First-principles data

Compound & Symmetry & Case & Method & Remark & Result \\
\hline
Ag3Sn & #59 & [001](010) slip, slip between neighbouring atomic layers 2.40 Å apart, cell setting with b < c < a & RPBE on r²SCAN geometries & not checked against measurements & unstable stacking energy, atoms relaxed only perpendicular to the fault plane 403 mJ/m² \\
indium monoantimonide (InSb) & #216 & 1/2[1-10](110) slip & r2SCAN meta-GGA & not checked against measurements & unstable stacking energy, atoms relaxed only perpendicular to the fault plane 884 mJ/m²; normalised shear displacement at the peak of the γ-line, out-of-plane relaxation only 0.5; maximum restoring stress, relaxation along the plane normal only 6.29 GPa \\
TiC & Fm-3m & slip by 1/2[1-10] on (110), under 3% tensile strain along the plane's normal, counting the work against that constant stress & PBEsol on r²SCAN geometries & not checked against measurements & unstable stacking energy, atoms relaxed only perpendicular to the fault plane 2006 mJ/m² \\
elemental silicon (Si) & #227 & 1/6[11-2](111) slip, glide set, ε∥ = −2% (biaxial, in the slip plane, tension positive) & r2SCAN meta-GGA & not checked against measurements & unstable stacking energy, atoms relaxed only perpendicular to the fault plane 1985 mJ/m²; normalised shear displacement at the peak of the γ-line, out-of-plane relaxation only 0.5; maximum restoring stress, relaxation along the plane normal only 30.08 GPa; generalized stacking fault energy (GSFE) at the end of the slip path, relaxed only normal to the fault plane 29.7 mJ/m² \\
zirconium (Zr) & #194 & 1/3[-12-10](10-10) slip, 2% in-plane biaxial tension (strain) & PBEsol on r²SCAN geometries & not checked against measurements & unstable stacking fault energy γ_usf with in-plane relaxation also allowed 298 mJ/m² \\
vanadium aluminium carbide (V2AlC) & #194 & 1/3[2-1-10](01-10) slip, slip between atomic layers separated by 0.83 Å & r2SCAN meta-GGA & not checked against measurements & unstable stacking energy, atoms relaxed only perpendicular to the fault plane 3098 mJ/m²; normalised shear displacement at the peak of the γ-line, out-of-plane relaxation only 0.5; maximum restoring stress, relaxation along the plane normal only 33.88 GPa \\
zirconium(IV) carbide (ZrC) & #225 & 1/2[1-10](110) slip & PBEsol on r²SCAN geometries & not checked against measurements & unstable stacking energy, atoms relaxed only perpendicular to the fault plane 2319 mJ/m² \\
zirconium disilicide (ZrSi2) & #63 & [100](010) slip, glide-plane interlayer distance 1.54 Å, c the shortest and b the longest cell axis & r2SCAN meta-GGA & not checked against measurements; this method probably overstates the magnetism & unstable stacking energy, atoms relaxed only perpendicular to the fault plane 2224 mJ/m²; normalised shear displacement at the peak of the γ-line, out-of-plane relaxation only 0.5; maximum restoring stress, relaxation along the plane normal only 23.77 GPa \\
zinc monoselenide (ZnSe) & #216 & 1/6[11-2](111) slip, glide set, ε⊥ = −3% (tension positive), work against the corresponding fixed normal stress included & LDA on r²SCAN geometries & not checked against measurements & unstable stacking energy, atoms relaxed only perpendicular to the fault plane 934 mJ/m²; generalized stacking fault energy (GSFE) at the end of the slip path, relaxed only normal to the fault plane 32.9 mJ/m² \\
boron nitride (BN) & #216 & 1/2[1-10](111) slip, shuffle plane, n-type with a carrier density of 2×10²⁰ cm⁻³ & PBEsol on r²SCAN geometries & not checked against measurements & unstable stacking fault energy γ_usf with in-plane relaxation also allowed 6490 mJ/m² \\
gallium(III) antimonide (GaSb) & #216 & 1/2[1-10](110) slip & HSE06 on r²SCAN geometries & not checked against measurements; the cell has little or no gap & unstable stacking energy, atoms relaxed only perpendicular to the fault plane 1331 mJ/m² \\
boron monoarsenide (BAs) & #216 & 1/6[11-2](111) slip, glide set, ε∥ = −2% (biaxial, in the slip plane, tension positive) & r2SCAN meta-GGA & not checked against measurements & unstable stacking energy, atoms relaxed only perpendicular to the fault plane 2685 mJ/m²; normalised shear displacement at the peak of the γ-line, out-of-plane relaxation only 0.5; maximum restoring stress, relaxation along the plane normal only 47.76 GPa; generalized stacking fault energy (GSFE) at the end of the slip path, relaxed only normal to the fault plane 11.8 mJ/m² \\
rhenium (Re) & #194 & 1/3[-1-123](11-22) slip & PBEsol on r²SCAN geometries & not checked against measurements & unstable stacking fault energy γ_usf with in-plane relaxation also allowed 2278 mJ/m² \\
indium monoarsenide (InAs) & #216 & 1/2[1-10](110) slip & HSE06 on r²SCAN geometries & not checked against measurements; the cell has little or no gap & unstable stacking energy, atoms relaxed only perpendicular to the fault plane 1134 mJ/m² \\
WSi2 & I4/mmm & slip by [100] on (011), between atomic planes 0.99 Å apart, under 2% compressive biaxial strain in the plane & r2SCAN meta-GGA & not checked against measurements & unstable stacking energy, atoms relaxed only perpendicular to the fault plane 2274 mJ/m²; normalised shear displacement at the peak of the γ-line, out-of-plane relaxation only 0.5; maximum restoring stress, relaxation along the plane normal only 26.11 GPa \\
Ti2AlC & #194 & 1/3[11-20](0001) slip, slip between atomic layers separated by 2.28 Å & LDA on r²SCAN geometries & not checked against measurements & unstable stacking fault energy γ_usf with in-plane relaxation also allowed 708 mJ/m² \\